TaWS₂Se₂ in #160, arsenic substituting for sulfur (As(S)) (next to 3 W), 25% As doping; LDA; density of states within about 0.4 eV of the Fermi level 0.553 states/eV per atom
Pt2S3 in R-3m, Cu substituting for Pt (3-fold site), 1 in 12; r2SCAN+rVV10+SOC; density of states within about 0.4 eV of the Fermi level 0.240 states/eV per atom
Y₈Ge₅S in #82; mBEEF; density of states within about 0.4 eV of the Fermi level 0.667 states/eV per atom
Ti₈AlC₄ in #12, neutral carbon interstitial (Cᵢ), 26 atoms/cell; PBEsol (remark: doubtful: it relaxed to a cell whose proportions differ from the given one's by over 8%); density of states within about 0.4 eV of the Fermi level 0.551 states/eV per atom